| Formula | Symmetry | Case | Method | Result |
|---|---|---|---|---|
| Sr2Au | Pnma, #62 | 197Au Mössbauer spectrum | DFT (r2SCAN) | quadrupole splitting (QS) at the Au site -0.77 mm/s; EFG Vzz (Au) -6.34 ×10²¹ V/m²; EFG asymmetry parameter η at the Au site 0.95 |
| AuSnSe2 | R-3m, #166 | 197Au Mössbauer spectrum | DFT (r2SCAN) | quadrupole splitting (QS) at the Au site 0.23 mm/s; EFG Vzz (Au) 2.16 ×10²¹ V/m²; EFG asymmetry parameter η at the Au site 0.00 |
| BaCaLa2Ir | P4/mmm, #123 | 193Ir Mössbauer spectrum | DFT (r2SCAN) | quadrupole splitting (QS) at the Ir site -5.76 mm/s; EFG Vzz (Ir) -37.3 ×10²¹ V/m²; EFG asymmetry parameter η at the Ir site 0.00 |
| Fr3AuSe2 | R-3c, #167 | 197Au Mössbauer spectrum | r²SCAN+rVV10 | quadrupole splitting (QS) at the Au site -5.66 mm/s; EFG Vzz (Au) -53.4 ×10²¹ V/m²; EFG asymmetry parameter η at the Au site 0.00 |
| CsAuI6 | P-1, #2 | 197Au Mössbauer spectrum | r²SCAN+rVV10 | quadrupole splitting (QS) at the Au site 1.42 mm/s; EFG Vzz (Au) 12.6 ×10²¹ V/m²; EFG asymmetry parameter η at the Au site 0.60 |
| Am4Pd3Au | Pmm2 | 197Au Mössbauer spectrum | DFT (r2SCAN) | quadrupole splitting (QS) at the Au site 1.97 mm/s; EFG Vzz (Au) 18.5 ×10²¹ V/m²; EFG asymmetry parameter η at the Au site 0.08 |
| CaAu2Ga2 | I4/mmm, #139 | 197Au Mössbauer spectrum | DFT (r2SCAN) | quadrupole splitting (QS) at the Au site -1.20 mm/s; EFG Vzz (Au) -11.3 ×10²¹ V/m²; EFG asymmetry parameter η at the Au site 0.00 |
| LaAu2Zn4 | Cmmm, #65 | 197Au Mössbauer spectrum | DFT (r2SCAN) | quadrupole splitting (QS) at the Au site -1.53 mm/s; EFG Vzz (Au) -14.4 ×10²¹ V/m²; EFG asymmetry parameter η at the Au site 0.14 |
| DyIr2Si2 | I4/mmm, #139 | 193Ir Mössbauer spectrum | DFT (r2SCAN) | quadrupole splitting (QS) at the Ir site -0.40 mm/s; EFG Vzz (Ir) -2.62 ×10²¹ V/m²; EFG asymmetry parameter η at the Ir site 0.00 |
| Ca3Au2Pb3 | P-62m | 197Au Mössbauer spectrum | DFT (r2SCAN) | quadrupole splitting (QS) at the Au site 3.44 mm/s; EFG Vzz (Au) 32.4 ×10²¹ V/m²; EFG asymmetry parameter η at the Au site 0.00 |
| Ba3IrZn | P2_1/m, #11 | 193Ir Mössbauer spectrum | r²SCAN+rVV10 | quadrupole splitting (QS) at the Ir site -2.33 mm/s; EFG Vzz (Ir) -15.0 ×10²¹ V/m²; EFG asymmetry parameter η at the Ir site 0.25 |
| SrIrAs | I41md | 193Ir Mössbauer spectrum | DFT (r2SCAN) | quadrupole splitting (QS) at the Ir site 3.35 mm/s; EFG Vzz (Ir) 19.2 ×10²¹ V/m²; EFG asymmetry parameter η at the Ir site 0.92 |
| FeIrZn | Imm2, #44 | 193Ir Mössbauer spectrum | DFT (r2SCAN) | quadrupole splitting (QS) at the Ir site -2.69 mm/s; EFG Vzz (Ir) -16.3 ×10²¹ V/m²; EFG asymmetry parameter η at the Ir site 0.65 |
| BaAu2O2 | I4_1/amd, #141 | 197Au Mössbauer spectrum | DFT (r2SCAN) | quadrupole splitting (QS) at the Au site -4.61 mm/s; EFG Vzz (Au) -39.1 ×10²¹ V/m²; EFG asymmetry parameter η at the Au site 0.84 |
| Fe5IrAl6 | Cmmm, #65 | 193Ir Mössbauer spectrum | DFT (r2SCAN) | quadrupole splitting (QS) at the Ir site 3.61 mm/s; EFG Vzz (Ir) 22.9 ×10²¹ V/m²; EFG asymmetry parameter η at the Ir site 0.35 |
| Ba2IrAu3Sn4 | P-4m2 | 193Ir Mössbauer spectrum | DFT (r2SCAN) | quadrupole splitting (QS) at the Ir site 0.56 mm/s; EFG Vzz (Ir) 3.65 ×10²¹ V/m²; EFG asymmetry parameter η at the Ir site 0.00 |